With DFT-PBEsol, we obtain for Al3P2As [P-4m2] (remark: doubtful) an electron band mass of 0.33 m_0. Calculations on In2YCsBrCl5 [P1] with HISS yield an electron band mass of 0.93 m_0. Calculations on CrMgBa2O6 [Fm-3m] with OFR2 yield an electron band mass of 1.02 m_0. Calculations on Mg4CdZnO6 [P-3m1] with DFT-r2SCAN yield an electron band mass of 0.45 m_0. With DFT-r2SCAN, we obtain for GePtO4 [I4_1md] an electron band mass of 0.46 m_0. Calculations on SnTiLi4N4 [C2/m] with TASK (remark: doubtful) yield an electron band mass of 0.82 m_0. Calculations on ordered CaSe0.25Te0.75 [R3m] with HISS yield an electron band mass of 0.31 m_0. With DFT-PBEsol, we obtain for ordered CdS0.25Se0.5Te0.25 [P-4m2] an electron band mass of 0.05 m_0. Calculations on Sr3STe2 [I4/mmm] with WC (remark: doubtful) yield an electron band mass of 0.36 m_0. Calculations on SnPtO4 [P2/m] with DFT (LDA) yield an electron band mass of 1.80 m_0. Calculations on ordered Hg0.2Zn0.8S0.4Se0.6 [R3m] with HISS yield an electron band mass of 0.16 m_0. Calculations on Sn3TeSeI2 [Cm] with DFT-r2SCAN (remark: doubtful) yield an electron band mass of 0.66 m_0. With DFT-r2SCAN, we obtain for YSbO4 [Cmmm] an electron band mass of 0.34 m_0. Calculations on Pb3S2Cl2 [C2/m] with DFT (LDA) yield an electron band mass of 0.27 m_0. Calculations on SnMgLi2Se2Te2 [C2] with DFT-r2SCAN yield an electron band mass of 0.26 m_0. Calculations on AlAgCd2Te4 [I-42m] with DFT-PBEsol yield an electron band mass of 0.08 m_0.